At the r²SCAN+rVV10 level, the band of the C-C stretch of CH3 bonded to C (mixed with the N-C stretch of CH3 bonded to N; N-C stretch of CH2 bonded to C and N; the higher in wavenumber of 2 such; one mode per cell) at the reacting site after the step O-H* + (O)2Hf(NEtMe)2* → (O)3Hf(NEtMe)* + HNEtMe (earlier: Hf(NEtMe)4 binds at O-H and loses NEtMe as HNEtMe, then the grafted group loses NEtMe as HNEtMe to another O-H) on amorphous SiO2 with 4.1 OH per nm² (1.5 nm² cell) (remark: one small patch, and a learned potential made the glass; the product may have lower forms) shows a bond length averaged over the stretching bonds of 1.522 Å, a Cartesian interatomic force constant along the bond of 18.0 eV/Å² and a band composition (share of the assigned motion) of 22 %.